DFT results

clean ruthenium (0001) surface, reaction Si(OH)(OtBu)3 → C12H27O4Si* + H* (by O-H scission; Si(OH)(OtBu)3 = tris(tert-butoxy)(hydroxy)silane), surface cell area 1.01 nm² / RPBE//r2SCAN+rVV10 (remark: not checked against measurements) / reaction energy from the separated reactants to the adsorbed products, with the surface annealed 0.59 eV